SrPdCu4 [P-6m2], +1.5% biaxial strain in the (0001) plane, other dimensions held
functional: N12
calculated band gap: 0.00 eV

IrNi₇ [#225], uniaxial strain ε = -1.5% along [001]
functional: GGA-PBEsol
average volume per atom: 10.9 A^3/atom

LaMnIn₅ [#123], (100)-plane biaxial strain: +1%, cell clamped out of plane
functional: WC
density of states within about 0.2 eV of the Fermi energy: 0.603 states/eV per atom
spin polarisation in the vicinity of the Fermi level: -24.89 %
max. atomic spin moment ms: 3.089 μB

SrPd₂O₆ [#162]
functional: r²SCAN
elastic stiffness constant C33: 99.64 GPa
elastic stiffness constant C44: 37.10 GPa
Poisson's ratio (Hill): 0.346
longitudinal sound speed in the polycrystalline material: 5.214 km s⁻¹
transverse sound velocity vt of the polycrystalline aggregate: 2.532 km s⁻¹
Debye temperature derived from elastic moduli: 352.5 K

TaMoRu₂Ni₂Si₆ [#8], uniaxial strain ε = +2% along [001]
functional: r²SCAN
density of states within about 0.4 eV of the Fermi energy: 0.366 states/eV per atom
E_strained − E_unstrained: 1.684 meV per atom
σ_uniaxial (tensile > 0): 1.772 GPa

LiVC₂O₆ [#148]
functional: r²SCAN
magnetization M: 0.20 Bohr magnetons per atom

Hf₄TaN₄ [#87]
functional: r²SCAN
average volume per atom: 12.5 A^3/atom

Bi₃Se₂S₂ [#12]
functional: r²SCAN
unit-cell edge length a: 15.14 angstrom
b: 4.439 angstrom
unit-cell parameter c: 6.959 angstrom
D_calc: 6.701 g/cm3
average nearest-neighbor distance ⟨dNN⟩: 2.857 angstrom
∠(a, c) of the conventional cell: 115.9 deg